Computed values

tetragonal AuTa in P4/nmm by DFT (PBEsol) -> density of states N(E) averaged over approximately EF ± 0.2 eV 0.982 states/eV per atom, mean Fermi speed 2.927 10⁵ m/s